Simulation summary

Ca2MgIr2 in C2/c
functional: r2SCAN meta-GGA
magnetic moment per atom: 0.10 Bohr magnetons per atom

tetragonal Cu₅KS₄ in #115
functional: r2SCAN meta-GGA
atomic volume: 17.3 Å³ per atom

rhombohedral WCrI₆ in #146
functional: r²SCAN+rVV10, averaged at 300 K
average hole effective mass: 2.05 m_e

KNbOCl4 in C2
functional: r²SCAN+rVV10
enthalpy of formation: -2.11 eV atom⁻¹

trigonal SnAg₂Te₂ in #164
functional: r²SCAN+rVV10
atomic volume: 27.2 Å³ per atom

alpha-beryllium oxide
functional: HSE06 hybrid DFT
magnetic moment per atom: 0.00 Bohr magnetons per atom

trigonal Tc₂OsSr₂NaO₉ in #147
functional: r2SCAN meta-GGA
magnetic moment per atom: 0.00 Bohr magnetons per atom

rhombohedral RhRbO₂ in #166
functional: DFT (PBE)
magnetic moment per atom: 0.00 Bohr magnetons per atom

BiCuF6 in C2/m
functional: r2SCAN meta-GGA
maximum local magnetic moment: 1.19 Bohr magnetons
magnetization: 0.00 T
energetic preference for ferromagnetism over the lowest-lying alternative ordering: -25 meV per magnetic atom

tetragonal Fe₄YB₄ in #86
functional: DFT (PBE)
maximum local magnetic moment: 0.21 Bohr magnetons
magnetization: 0.10 T
spin polarization ratio at the Fermi energy (absolute value): 67 %
energetic preference for ferromagnetism over the lowest-lying alternative ordering: 1 meV per magnetic atom

trigonal AgYTe₂ in #164
functional: r²SCAN+rVV10
density: 6.62 g/cc
energy relative to the most stable decomposition products: 6 meV/atom
cohesive energy (E_coh): 4.21 eV atom⁻¹
experimental value: AgYTe2 (trigonal, CuScS2 type, P3m1): density 6.6 g/cm³ (X-ray)

shandite-type Pb₂Ni₃Se₂
functional: r2SCAN meta-GGA
magnetic moment per atom: 0.05 Bohr magnetons per atom

monoclinic Ru₂BaO₅F₂ in #5
functional: HSE06 hybrid DFT
magnetic moment per atom: 0.00 Bohr magnetons per atom

hexagonal Os₂WScB₂ in #189
functional: r2SCAN meta-GGA
enthalpy of formation: -0.58 eV atom⁻¹

rhombohedral RhTe₆Br₃ in #167
functional: r²SCAN+D4
magnetic moment per atom: 0.00 Bohr magnetons per atom

monoclinic MnBeKF₆ in #15
functional: r2SCAN meta-GGA
atomic volume: 13.7 Å³ per atom

monoclinic YKCs₂Br₆ in #14
functional: r²SCAN+rVV10
atomic volume: 38.8 Å³ per atom

cubic HoKRb₂F₆ in #225
functional: r2SCAN meta-GGA
atomic volume: 20.1 Å³ per atom

2H-niobium disulfide in #194
functional: r2SCAN meta-GGA
density: 4.23 g/cc
energy relative to the most stable decomposition products: -23 meV/atom
cohesive energy (E_coh): 5.33 eV atom⁻¹
electronic DOS g(EF): 0.48 per eV per atom
experimental value: density 4.41 g/cm³ (hexagonal); NbS2 (phase not stated): cohesive energy 5.68 eV per atom

La4Cu6O4Se5 in I4/mmm
functional: r2SCAN meta-GGA
atomic volume: 17.8 Å³ per atom

tetragonal ScCsS₂ in #122
functional: r²SCAN+rVV10
enthalpy of formation: -1.88 eV atom⁻¹

rhombohedral NbSeI in #160
functional: r²SCAN+D4
remark: the magnetic order is undecided
maximum local magnetic moment: 0.45 Bohr magnetons
magnetization: 0.07 T
energetic preference for ferromagnetism over the lowest-lying alternative ordering: 0.0 meV per magnetic atom

orthorhombic YLaGe₃ in #51
functional: r2SCAN meta-GGA
magnetic moment per atom: 0.00 Bohr magnetons per atom

rhombohedral Ga₂SrP₂ in #166
functional: r2SCAN meta-GGA
atomic volume: 22.4 Å³ per atom

rhombohedral WCd₂MgO₆ in #146
functional: r²SCANh
theoretical smallest direct gap: 3.62 eV
density: 7.23 g/cc

hexagonal SnHgSr in #186
functional: PBEsol, from the elastic constants
polycrystalline longitudinal sound velocity: 3.19 km s⁻¹
polycrystalline shear wave velocity vs: 1.87 km s⁻¹
ΘD (elastic): 203 K

monoclinic BiBa₂O₃I in #12
functional: r²SCAN+rVV10
atomic volume: 26.5 Å³ per atom

rhombohedral Co₁₇La₂ in #166
functional: r2SCAN meta-GGA
maximum local magnetic moment: 1.97 Bohr magnetons
magnetization: 1.33 T
spin polarization ratio at the Fermi energy (absolute value): 69 %
energetic preference for ferromagnetism over the lowest-lying alternative ordering: 92 meV per magnetic atom

Ruddlesden-Popper ZrBa₂O₄
functional: HSE06 hybrid DFT
enthalpy of formation: -3.20 eV atom⁻¹

cubic Na₂RbP in #225
functional: r2SCAN meta-GGA
density: 2.73 g/cc
energy relative to the most stable decomposition products: 48 meV/atom
cohesive energy (E_coh): 1.93 eV atom⁻¹

LiTl2YCl6 in Fm-3m
functional: HSE06 hybrid DFT
enthalpy of formation: -1.84 eV atom⁻¹

tetragonal Fe₃ZnO₄ in #131
functional: r²SCAN+U
energetic preference for ferromagnetism over the lowest-lying alternative ordering: -47 meV per magnetic atom